Simulation summary

Sn2InAg8 in C2/m by DFT-r2SCAN -> average Bader volume of Ag 19.6 Å^3, average Bader volume of In 20.9 Å^3, average Bader volume of Sn 22.3 Å^3
VSn2CsF8 in P-1 by r2SCAN+U -> average Bader volume of Cs 36.0 Å^3, average Bader volume of Sn 23.6 Å^3, average Bader volume of V 8.0 Å^3, average Bader volume of F 15.5 Å^3
C28H34CuN4O6 in P-1 by r2SCAN+rVV10 -> average Bader volume of N 12.2 Å^3, average Bader volume of H 6.2 Å^3, average Bader volume of Cu 11.4 Å^3, average Bader volume of C 9.6 Å^3, average Bader volume of O 15.7 Å^3
InHg2AgTe4 in I-42m by r2SCAN+rVV10 -> average Bader volume of Ag 25.6 Å^3, average Bader volume of Hg 29.8 Å^3, average Bader volume of In 25.0 Å^3, average Bader volume of Te 40.6 Å^3
NbCu3Se2S2 in Cmm2 by DFT-r2SCAN -> average Bader volume of Cu 14.6 Å^3, average Bader volume of Nb 13.3 Å^3, average Bader volume of Se 30.8 Å^3, average Bader volume of S 27.2 Å^3
CdInVF6 in C2 by r2SCAN+U -> average Bader volume of Cd 15.2 Å^3, average Bader volume of In 30.2 Å^3, average Bader volume of V 7.9 Å^3, average Bader volume of F 16.4 Å^3
CrMo7 in R-3m by DFT-r2SCAN -> average Bader volume of Mo 15.7 Å^3, average Bader volume of Cr 12.2 Å^3
C15H8F3NO2 in Cc by r2SCAN+rVV10 -> average Bader volume of C 9.7 Å^3, average Bader volume of H 6.3 Å^3, average Bader volume of O 16.7 Å^3, average Bader volume of N 10.1 Å^3, average Bader volume of F 15.7 Å^3